Calculated properties

## Ti2Nb4Co7 (space group No. 160), hafnium at the titanium position (Hf_Ti) (15-fold site), 1 in 8
r2SCAN results
electronic density of states near the Fermi level (within about 0.4 eV): 1.061 states/eV per atom
spin polarization around the Fermi energy: -5.20 %
net spin magnetic moment per cell: 36.45 μB
largest local spin magnetic moment μ_spin: 1.831 μB

## MgHfCu4 (space group F-43m), Pd substituting for Cu, 1 in 16
LDA results
electronic density of states near the Fermi level (within about 0.4 eV): 0.474 states/eV per atom

## Sr8PtBi5 (space group No. 82), neutral strontium self-interstitial (Sr_i), 28-atom cell
r2SCAN results
electronic density of states near the Fermi level (within about 0.4 eV): 0.050 states/eV per atom

## TiCoNi2Al4 (space group No. 123), hafnium at the titanium position (Hf_Ti), 1 in 4
HSE06 results
electronic density of states near the Fermi level (within about 0.4 eV): 0.311 states/eV per atom

## Sc2PtPd (space group Fm-3m), neutral Pd-on-Sc antisite, 32-atom cell
PBEsol results
electronic density of states near the Fermi level (within about 0.4 eV): 0.598 states/eV per atom

## BaPd2PSb (space group Fmmm), Se substituting for P, 1 in 6
r2SCAN results
electronic density of states near the Fermi level (within about 0.4 eV): 0.390 states/eV per atom

## Sr3Pt (space group P312), Au substituting for Pt, 1 in 6
optB88-vdW results
electronic density of states near the Fermi level (within about 0.4 eV): 0.509 states/eV per atom

## MnFeIr2Co2Ga2 (space group No. 115), chromium at the iron position (Cr_Fe), 1 in 4
r2SCAN results
electronic density of states near the Fermi level (within about 0.4 eV): 0.487 states/eV per atom
spin polarization around the Fermi energy: 17.35 %
net spin magnetic moment per cell: 35.82 μB
largest local spin magnetic moment μ_spin: 3.451 μB

## LaRhGa4SiGe (space group P4mm)
HISS results
electronic density of states near the Fermi level (within about 0.4 eV): 0.249 states/eV per atom
G_VRH: 38.63 GPa
VRH-averaged elastic modulus E: 103.0 GPa
highest Gamma-point phonon wavenumber of the calculated cell: 393.7 cm-1
Poisson's ratio (Hill): 0.333
speed of sound (longitudinal, polycrystalline): 4.692 km/s

## MgAgSe2O6 (space group No. 12)
LDA results
electronic density of states near the Fermi level (within about 0.4 eV): 0.218 states/eV per atom

## Ta2AlC (space group No. 63)
HSE12s results
electronic density of states near the Fermi level (within about 0.4 eV): 0.287 states/eV per atom

## TmBi2O4Cl (space group No. 123)
BEEF-vdW results
electronic density of states near the Fermi level (within about 0.4 eV): 0.473 states/eV per atom
spin polarization around the Fermi energy: -98.14 %
largest local spin magnetic moment μ_spin: 1.809 μB

## NbMo15 (space group No. 221)
BEEF-vdW results
electronic density of states near the Fermi level (within about 0.4 eV): 0.629 states/eV per atom

## W2RuAl5 (space group No. 123), mercury at the aluminum position (Hg_Al) (next to 8 Al and 4 W), 1 in 20
r²SCAN+SOC results
electronic density of states near the Fermi level (within about 0.4 eV): 0.553 states/eV per atom

## hcp Ru, substitutional vanadium impurity, 1 in 36
PBEsol results
electronic density of states near the Fermi level (within about 0.4 eV): 0.809 states/eV per atom

## La4PdSn3 (space group No. 25)
HSE06 results
electronic density of states near the Fermi level (within about 0.4 eV): 0.658 states/eV per atom

## Y2NiZn (space group Fm-3m), Cu substituting for Ni, 25% Cu
r2SCAN results
electronic density of states near the Fermi level (within about 0.4 eV): 0.670 states/eV per atom

## Zr7TiN8 (space group No. 123), neutral vacant zirconium site (Va_Zr) (site 2 of 3), 32-atom cell
OFR2 results
electronic density of states near the Fermi level (within about 0.4 eV): 0.352 states/eV per atom

## Ba2VS4 (space group P21/m), neutral Ba vacancy (11-fold site), 28-atom cell
r²SCAN+D3(BJ)-ATM results
electronic density of states near the Fermi level (within about 0.4 eV): 0.304 states/eV per atom
spin polarization around the Fermi energy: 73.29 %
net spin magnetic moment per cell: 1.999 μB
largest local spin magnetic moment μ_spin: 0.838 μB

## HfAlC2 (space group No. 123)
MS-PBEl results
electronic density of states near the Fermi level (within about 0.4 eV): 0.514 states/eV per atom

## Nb7Au (space group P4/mmm), neutral Au vacancy, 32-atom cell
r2SCAN results
electronic density of states near the Fermi level (within about 0.4 eV): 0.931 states/eV per atom

## Sr2Pt3NiAl4 (space group C222)
rev-vdW-DF2 results
electronic density of states near the Fermi level (within about 0.4 eV): 0.529 states/eV per atom

## C14 Fe2W
LDA (VWN) results
electronic density of states near the Fermi level (within about 0.4 eV): 1.251 states/eV per atom
spin polarization around the Fermi energy: 5.33 %
largest local spin magnetic moment μ_spin: 0.840 μB

## CaYSe2 (space group No. 123), sulfur at the selenium position (S_Se) (next to 4 Ca and 2 Y), 12.5% S
PBEsol results
electronic density of states near the Fermi level (within about 0.4 eV): 0.313 states/eV per atom

## alpha-SnO (space group P4/nmm), Mo substituting for Sn, 1 in 16
r²SCAN+rVV10 results
electronic density of states near the Fermi level (within about 0.4 eV): 0.079 states/eV per atom
spin polarization around the Fermi energy: 70.90 %
net spin magnetic moment per cell: 3.938 μB

## MoWFe6Si4 (space group No. 139)
AM05 results
electronic density of states near the Fermi level (within about 0.4 eV): 0.637 states/eV per atom

## LaHg2Tl (space group No. 225), neutral lanthanum-on-mercury antisite defect (La_Hg), 32-atom cell
r2SCAN results
electronic density of states near the Fermi level (within about 0.4 eV): 0.525 states/eV per atom

## IrRhNi2 (space group No. 119), gold at the iridium position (Au_Ir), 1 in 9
PBEsol results
electronic density of states near the Fermi level (within about 0.4 eV): 1.391 states/eV per atom

## FeAg3F7 (space group No. 8), palladium at the silver position (Pd_Ag) (7-fold site), 1 in 9
PBEsol results
electronic density of states near the Fermi level (within about 0.4 eV): 0.323 states/eV per atom
spin polarization around the Fermi energy: 36.49 %
net spin magnetic moment per cell: 11.02 μB
largest local spin magnetic moment μ_spin: 3.894 μB

## TaMoS3Se (space group No. 160), neutral vacant selenium site (Va_Se), 24-atom cell
r2SCAN results
remark: doubtful: the cells may differ in a second way, such as a distortion that only some of them made, so their differences needn't come from the stated change
electronic density of states near the Fermi level (within about 0.4 eV): 0.428 states/eV per atom

## La2GaSb4 (space group No. 115), neutral gallium-on-lanthanum antisite defect (Ga_La), 28-atom cell
PBEsol results
electronic density of states near the Fermi level (within about 0.4 eV): 0.308 states/eV per atom

## pyrite-type PdSe2, manganese at the palladium position (Mn_Pd), 1 in 8
WC results
electronic density of states near the Fermi level (within about 0.4 eV): 0.591 states/eV per atom